First-principles data

When an YCo2Si2(100) slab (I4/mmm) (7.7 Å thin film) is calculated with DFT-LDA (remark: doubtful: it includes the strain energy of another functional's geometry), the surface energy γ is 2.5 J m-2.
We ran r2SCAN meta-GGA on Li_Au in delta-AuSn (1 in every 16 substituted) and found that its ΔE_sub is -0.5 eV.
When pyroxene CaZnGe2O6 is calculated with HSE06 hybrid DFT, the calculated smallest valence-to-conduction band gap at the same k-point is 4.690 eV.
We ran PET-OMat-S (machine-learned potential) on In2AlPSb2 (I-4m2) and found that its C44 is 31.06 GPa, its Poisson's ratio from the Hill-averaged bulk and shear moduli is 0.283, its empirical Vickers hardness estimate is 3.673 GPa, its longitudinal wave velocity of the polycrystalline aggregate is 4.109 km/s, its vt (polycrystal) is 2.260 km/s and its Debye temperature derived from elastic moduli is 239.1 K.
When a sheet of Te2Se (P6_3mc) (thickness of 4 layers) is calculated with rVV10, the cleavage energy Ecl is 0.5 J m-2.
We ran DFT (PBEsol) on the (100) surface of Fe4Pt3Pd2 (C2/m) (8.0 Å film) and found that its calculated band gap Eg is 0.0 eV.
When a Mo2Ru4CuAl(11-20) slab (R-3m) (8.5 Å thin film) is calculated with DFT (PBEsol), the electronic density of states near the Fermi level (within about 0.2 eV) is 0.682 states/eV per atom.
We ran N12 on a Zr4BTe4(010) slab (C2/m) (7.5 Å thin film) and found that its WF is 3.8 eV.